A (001) film of Ni3GeSi2 (about 8 Å thick ({101} on the underlying tetragonal axes), with Co for the outermost Ni) was studied in HSE12s, where its calculated band gap equals 0.00 eV.